First-principles data

We ran a mean-field microkinetic model on optB88-vdW//rev-vdW-DF2 (worse than guessing on published processes) on thermal ALD of Rh on Rh(111) from Rh(MeCp)(chd), then HI, then H2 (doses: 10 Pa for 2 s then 100 Pa for 10 s then 100 Pa for 10 s, with 5 s purges, chd: 1,3-cyclohexadiene) (remark: this model missed its lab check; the model has no sink for the precursor's carbon, so any that stays limits growth; no sign that the precursor is stable) and found that its highest temperature of the ALD window (scanned from 50 to 400 °C) is 400 °C.